At the r²SCAN level, an O atom (neighbours Ga at 1.83 Å (which has 4 O), Zn at 1.97 Å (4 O), Zn at 2.04 Å (4 O), In at 2.41 Å (5 O); 2.52 Å from the defect) at interstitial H (charge -1; as H on metal; nearest metals In at 1.9 Å, Zn at 2.1 Å, Ga at 2.1 Å, Zn at 2.3 Å and In at 3.1 Å) in glassy InGaZnO₄ (remark: not checked against measurements; a learned potential made the glass; usually not the lowest form at this charge; without the cell's charged background, about 0.2 eV higher per unit of positive charge; with the core hole its sign may differ) shows an O 1s BE shift (initial state only) vs. mean O BE of the defect-free film of 0.18 eV and a change in the atom's initial-state O 1s binding energy on introducing the defect of -0.40 eV.
According to r²SCAN+rVV10, a Pca2_1 Hf₀.₅Zr₀.₅O₂ (111) slab in vacuum (8 cation layers) (polarization along the c axis, alternating Hf/Zr layers, bare surfaces) (remark: this method missed its lab check) has a (d_7,8 − d_bulk)/d_bulk for cation planes numbered from the +P face of 0.1 %.